compound	symmetry	case	method	remark	result
second intermediate in the aqueous cleavage of the Si-Sb bond of SiH2(OH)-SbH2 (a cluster model of antimony-doped silicon) by acid hydrolysis with H3O⁺	-	3 further explicit waters, etchant at 1 mol/L, associative path; at this point: adduct	ωB97M-V/SMD//B3LYP-D4	-	bond order (Wiberg) of the Si–Sb linkage to the departing fragment 0.73; IAO atomic charge at the Si centre 1.05 e; IAO partial charge of the leaving antimony atom 0.70 e
beta-Si3N4	P63/m	O on N's site next to a vacancy of N, on the N site with 3 Si neighbours at a mean 1.73 Å and the N site with 3 Si neighbours at a mean 1.74 Å, net spin 0 μB at charge +2 and 1 μB at charge +1, in a metastable form at charge +2	r2SCAN	one charge is never the lowest (negative U); the pair isn't bound at some charges; such values missed their lab check	FWHM at 0 K of the luminescence from electron capture by a centre of charge +2 0.54 eV
α-Ga2O3:Sn (R-3c) with 1.56% of Ga replaced by Sn (6.5 × 10^20 cm^-3)	-	periodic dopants in charge state q = 0, undoped lattice parameters from r2SCAN, w/o SOC	TASK on r²SCAN geometries	not checked against measurements	calculated bandgap of the undoped material 4.573 eV
3C-SiC	-	missing carbon atom (VC), N↑ − N↓ equivalent to 0 μB at q = +2 and 1 μB at q = +1	HSE06	such values missed their lab check	reorganisation energy λ for q = +2, starting at the q = +1 equilibrium geometry 0.62 eV; Huang–Rhys factor for lattice relaxation after the charge-state change +1 → +2, evaluated in charge state +2 14; effective phonon energy ħΩ in charge state +2, along the +2/+1 configuration coordinate 42 meV; effective phonon energy ħΩ in charge state +1, along the +2/+1 configuration coordinate 39 meV; photoluminescence linewidth at 0 K for recombination of a valence-band hole with the defect in charge state +1 0.43 eV
InAs	F-43m, No. 216	[210] tensile deformation with full transverse and shear relaxation	r2SCAN	-	stored elastic energy at 15% elongation 114.9 meV/atom; stored elastic energy at 17.5% elongation 150.4 meV/atom; stored elastic energy at 20% elongation 188.1 meV/atom; stored elastic energy at 22.5% elongation 226.7 meV/atom; stored elastic energy at 24% elongation 250.3 meV/atom; stored elastic energy at 25% elongation 264.8 meV/atom
amorphous InGaZnO4 surface model (OH coverage = 6.9 nm⁻²)	-	band of the antisymmetric Si-C stretch of CH3 bonded to Si (mixed with the rock of CH3 bonded to Si; 2 modes per cell) at the reacting site after the step O-H* + SiMe3(NMe2) → O-SiMe3* + HNMe2, A_cell = 1.2 nm²	PBEsol	not checked against measurements; one small patch, and a learned potential made the glass; the product may have lower forms; rough, from few k-points	IR intensity per cell summed over both in-plane directions 1.4 km/mol
amorphous indium-gallium oxide (2:1 In:Ga)	-	O atom (neighbours Ga at 2.02 Å (which has 5 O), Ga at 2.02 Å (5 O), In at 2.11 Å (5 O), In at 2.36 Å (6 O); 3.03 Å from the defect) at an O vacancy (charge 0; the missing O was bonded to 2 In and 2 Ga; nearest metals In at 1.8 Å, Ga at 1.8 Å, In at 2.1 Å, Ga at 2.3 Å and Ga at 3.7 Å), broadened by 1 eV, energy scale aligned to the experimental peak of ZnO	r²SCAN with half a core hole	such values missed their lab check; a learned potential made the glass	X-ray absorption onset E_onset at the O K edge (0.25 Mb criterion) 531.53 eV; spectral centroid Ec of the oxygen K-edge absorption in the range 528 to 548 eV 538.72 eV; O K-edge XAS peak position (1st of 3 peaks) 533.3 eV; absorption peak position E_peak at the O K edge (peak 2 of 3) 535.0 eV; photon energy at the 3rd of 3 O K-edge absorption maxima 539.9 eV
CuCl (110) surface	-	ligand transfer Cl* + Zn(C2H5)2 → C2H5* + ZnCl(C2H5), which hands C2H5 to a top Cu atom (originally bonded to 3 Cl), A = 1.60 nm² per surface cell	r²SCAN+rVV10	the whole slab distorted, so it may not be the real surface	ZPVE correction to the adsorption energy before reaction 0.01 eV
non-crystalline In–Ga–Zn oxide with [In]:[Ga]:[Zn] = 2:1:3	-	In atom (with a share of the trapped electrons; neighbours O at 2.17, 2.24, 2.27, 2.28 and 2.42 Å; nearest metal Zn at 2.87 Å; 4.22 Å from the defect) at interstitial H (charge -1; as a hydroxyl; nearest metals Zn at 2.3 Å, Zn at 2.4 Å, Ga at 2.7 Å, Zn at 2.9 Å and Ga at 3.0 Å)	HSE06 ΔSCF on r²SCAN geometries	not checked against measurements; a learned potential made the glass; it may ionize in a larger cell; metals trap two of the electrons, and in HSE06 such forms are almost never as stable as charge +1; without the cell's charged background, about 0.2 eV higher per unit of positive charge	In 3d core-level shift (CLS) from the mean In binding energy in the pristine film -0.78 eV
C	Fd-3m	S on C's site next to a vacancy of C, charge -2	r2SCAN	such values missed their lab check; one k-point can split like atoms by about 0.3 eV	mean initial-state C 1s binding energy shift of 6 atoms at 2.0 Å from the defect centre, relative to the pristine crystal -2.89 eV; mean initial-state C 1s binding energy shift of 11 atoms at 2.7 Å from the defect centre, relative to the pristine crystal -1.67 eV
rearranged form of amorphous HfO2 with F, after adsorbing 5.0 HF per nm²	-	removal of one surface atom as HfF4(g), 1.20 nm² cell	HSE06//r²SCAN+rVV10	not checked against measurements; a rebuilt layer, which a real surface needn't reach; an upper bound; one patch of a glass that a learned potential made	ΔE_removal at the most favorable site found, with any ligands drawn from the surface 2.32 eV
AlN(0001), with three F for every four top Al atoms	-	surface Al atom (bonded to 3 N; 2.0 Å below the adsorbate-free surface's top heavy atom) beside reacted ZnEt2 (split into C2H5Zn (on F) and C2H5 (on Al)), coverage 1.00 per nm²	PBEsol ΔSCF on r²SCAN+rVV10 geometries	its lab check passed, but had no case like this; the slab has an unscreened polarization field; the slab's own field lowers the top's lines by roughly 0.55 eV against the substrate's; other products may be lower; less sure, as electrons probably drifted into a level that the hole pulls down	ΔEB(Al 2p3/2) relative to the substrate line 0.79 eV
bimolecular gas-phase abstraction step GeH3 + TaCl5 → GeH3Cl + TaCl4	-	-	PW6B95-D3(BJ)//ωB97X-D3(BJ)	the same calculation in ωB97M-V missed its lab check on transition metals' reaction enthalpies; strong spin-orbit coupling is left out	molar reaction enthalpy ΔrH at T = 298 K -54.9 kJ/mol
Si(001) 2x1 (rest of the surface covered with H)	-	reaction B(C2H5)2* → BH(C2H5)* + C2H4(g) (β-hydride elimination; the group's β H atom goes to the B atom that bore the alkyl) at the two atoms of one dimer (Si-B(C2H5)2 and Si-H), lateral cell size 2.36 nm²	HSE06-D3(BJ)//r²SCAN+rVV10 with a ωB97M-V cluster correction	not checked against measurements; a lower path may exist; no saddle was found	activation energy 1.64 eV
gaseous MoCl5(SH)	-	name: pentachloro(sulfanyl)molybdenum	binary-encounter-Bethe (BEB) theory on G0W0 levels//ωB97X-D3(BJ)	not checked against measurements	total cross section for ionization by electron impact at 100 eV 25.4 Å²; total cross section for ionization by electron impact at 200 eV 19.5 Å²; total cross section for ionization by electron impact at 500 eV 11.1 Å²; total cross section for ionization by electron impact at 1000 eV 6.66 Å²
N replacing O near the interface of an amorphous HfO2 layer on amorphous InGaZn4O7	-	mixed Ga/In/Zn coordination (1/1/2), 1.9 Å inside a-InGaZn4O7 from interface 2	r2SCAN	one site in one model; the glass itself may hold the carrier; a nearby site is lower; a lower state of another sort isn't counted; includes a wider rearrangement of the stack; not converged with the cell's size; the same calculation in HSE06 missed its lab check	Et − Ev (+5/-1), a-InGaZn4O7 0.87 eV